O_i in a-InGaZnO4 (quench rate 270 K/ps), at a site where it rests at charge 0 as a peroxide ion, with O bonded to Zn at 2.02 Å, Ga at 2.06 Å, and O bonded to Ga at 1.98 Å, Zn at 2.03 Å by HSE06 (remark: a learned potential made the glass; not checked against measurements, and a related check on crystals missed; a single hole may be bound too weakly; one site in one model; includes a lasting rearrangement of the glass) → (-1/0) acceptor level below the conduction band 1.09 eV, (-2/-1) double acceptor level below the conduction band 1.34 eV, (-1/0) acceptor level above the valence band 1.55 eV, (-2/-1) double acceptor level above the valence band 1.29 eV